Computed values

- In2GaAlSb4 [P-4m2, no. 115], neutral missing Sb atom (v_Sb) (next to 2 Ga and 2 In), 32-atom cell, from the pure elements: r²SCAN (remark: doubtful) formation energy 2.54 eV
- CuIrS2 [P2_1/m, no. 11], neutral Ir antisite on the S site (Ir_S) (site 2 of 2), 32-atom cell, from the pure elements: r²SCAN (remark: doubtful: it includes the strain energy of another functional's geometry) formation energy 3.93 eV
- Ga2Al2AsSb3 [P3m1, no. 156], neutral missing Sb atom (v_Sb) (next to 1 Al and 3 Ga), 32-atom cell, from the pure elements: HSE (remark: doubtful: it includes the strain energy of another functional's geometry) formation energy 3.29 eV
- In2Ga2Se3Te [P3m1, no. 156], neutral missing Te atom (v_Te) (site 1 of 2), 48-atom cell, from the pure elements: SevenNet-l3i5+D3(BJ) (machine-learned potential) formation energy 1.86 eV
- Ca2Au3InAl4 [P-4m2, no. 115], neutral interstitial N atom (N_i), 30-atom cell, from the pure elements: rev-vdW-DF2 (remark: doubtful: it includes the strain energy of another functional's geometry) formation energy -0.48 eV
- LaCu10In [Pmmm], neutral Cu vacancy (site 1 of 5), 24-atom cell, from the pure elements: SCAN+rVV10 (remark: doubtful: it includes the strain energy of another functional's geometry) formation energy 0.78 eV
- Pb4S3Se [P2/m, no. 10], neutral missing S atom (v_S) (site 2 of 3), 32-atom cell, from the pure elements: MS1 (remark: doubtful: it includes the strain energy of another functional's geometry) formation energy 2.12 eV
- HfRhSn [P-62c], neutral O interstitial, 36-atom cell, from the pure elements: MACE-MPA-0 (machine-learned potential) formation energy -3.25 eV
- CaAgF3 [R3c], neutral Ca vacancy, 30-atom cell, from the pure elements: PET-OMat-S (machine-learned potential) formation energy 9.27 eV
- Y3PtAl3Si2 [P-62m, no. 189], neutral Y interstitial (Y_i), 27-atom cell, from the pure elements: HSE (remark: doubtful: it includes the strain energy of another functional's geometry) formation energy 6.29 eV
- MgCuIn4 [I4/mcm, no. 140], neutral missing In atom (v_In), 24-atom cell, from the pure elements: SevenNet-0 (machine-learned potential) formation energy 0.29 eV
- In2Al3As3Sb2 [Imm2, no. 44], neutral missing As atom (v_As) (site 1 of 3), 50-atom cell, from the pure elements: HSE (remark: doubtful: it includes the strain energy of another functional's geometry) formation energy 3.47 eV
- Hf7TaC6N2 [Cm, no. 8], neutral missing Hf atom (v_Hf) (site 6 of 7), 48-atom cell, from the pure elements: GGA-PBEsol formation energy 8.20 eV
- Ca2Cu2AsSb [P-6m2, no. 187], neutral missing Cu atom (v_Cu) (next to 3 Sb), 24-atom cell, from the pure elements: r²SCAN formation energy -0.03 eV
- Mg3Cd3STe5 [P3m1, no. 156], neutral missing Cd atom (v_Cd) (next to 3 S and 1 Te), 48-atom cell, from the pure elements: r2SCAN+D4 formation energy 3.61 eV
- Ru5Rh4Pt [Pm], neutral Ru vacancy (site 3 of 5), 40-atom cell, from the pure elements: HSE (remark: doubtful: it includes the strain energy of another functional's geometry) formation energy 2.17 eV
- Ca2TiO4 [Fddd], neutral O vacancy, 28-atom cell, from the pure elements: SevenNet-0 (machine-learned potential) formation energy 6.28 eV
- OsO2Cl2, neutral Os-on-Cl antisite in a sheet, 20-atom cell, from the pure elements: HSE (remark: doubtful: it includes the strain energy of another functional's geometry) formation energy 3.40 eV
- Zr2TiC2 [C2/m], neutral Ti vacancy, 30-atom cell, from the pure elements: r2SCAN+SOC (remark: doubtful: it includes the strain energy of another functional's geometry) formation energy 4.62 eV
- HfTiMoNi [F-43m, no. 216], neutral missing Hf atom (v_Hf), 32-atom cell, from the pure elements: r2SCAN+rVV10 formation energy 4.03 eV
- Cd8S2Se5Te [Cm, no. 8], neutral missing Se atom (v_Se) (site 2 of 5), 32-atom cell, from the pure elements: N12 (remark: doubtful: it includes the strain energy of another functional's geometry) formation energy 2.72 eV
- Li4SrBi2 [R-3m, no. 166], neutral missing Li atom (v_Li) (6-fold site), 49-atom cell, from the pure elements: PET-OMat-S (machine-learned potential) formation energy 0.97 eV
- TiSn3S7Se [R3m, no. 160], neutral missing S atom (v_S) (site 2 of 3), 24-atom cell, from the pure elements: MS2 (remark: doubtful: it includes the strain energy of another functional's geometry) formation energy 1.51 eV
- SrCu3 [C2/m, no. 12], neutral interstitial N atom (N_i), 36-atom cell, Sr-rich: r2SCAN+SOC (remark: doubtful: it includes the strain energy of another functional's geometry) formation energy -0.48 eV